| Compound | Space group | Method | Result |
|---|---|---|---|
| Mg2Ru2Ge | P4/mbm | DFT (r2SCAN) | states at the Fermi level 0.46 per eV per atom |
| CsFeSbCl6 | C2 | r²SCAN+U+rVV10 | sizes of spin moments (with spin-orbit coupling, Fe) 3.62 μB; net spin moment (with spin-orbit coupling) 4.00 μB per formula unit |
| MgMn2Fe2(PO4)4 | P1 | r²SCAN+U | nearest neighbours (P–O) 1.50 Å; nearest neighbours (Fe–O) 1.89 Å; nearest neighbours (Mn–O) 1.90 Å; nearest neighbours (Mg–O) 2.07 Å |
| Cs3KTl2H6 | P-3m1 | r²SCAN+rVV10 | bulk over shear modulus 1.33; longitudinal sound speed 2.53 km/s; transverse sound speed 1.55 km/s; mean sound speed 1.71 km/s; Debye temperature 175 K; minimum lattice thermal conductivity 0.37 W/(m K) |
| CoAlW2O8 | P-1 | r²SCAN+U | formation energy -2.3 eV per atom |
| Sc2MgIn9 | P4/mmm | DFT (r2SCAN) | states at the Fermi level 0.45 per eV per atom |
| Cs4Pb3Cl10 | I4/mmm | r²SCAN+rVV10 | electron mass (in the ab plane) 0.27 m_e; electron mass (along c) 10 m_e |
| PdCu3Al2 | C2/m | DFT (r2SCAN) | interband ε2 (3 eV) 11; interband ε2 (5 eV) 6.6 |
| Ti5MnIr4 | P4/mmm | DFT (r2SCAN) | resistivity times mean free path along worst axis 32.6 ×10⁻¹⁶ Ω m² |
| Sc6Mg5Al | Cmmm | DFT (r2SCAN) | plasma frequency 3.23 eV; rms Fermi velocity 3.02 ×10⁵ m/s; resistivity times mean free path 15.5 ×10⁻¹⁶ Ω m²; lowest plasma frequency 2.94 eV; highest plasma frequency 3.60 eV; resistivity times mean free path along best axis 12.6 ×10⁻¹⁶ Ω m² |
| CsSb2F7 | C2/c | DFT (r2SCAN) | gap slope with pressure 4.1 meV/GPa; calculated gap slope with log volume -0.05 eV; calculated least direct gap slope with log volume 0.65 eV; hydrostatic bulk modulus 11.8 GPa |
| Mg3Ni6Si5 | Pmmn | DFT (r2SCAN) | mean Bader charge (Mg) 1.64 e; mean Bader charge (Ni) -0.66 e; mean Bader charge (Si) -0.20 e |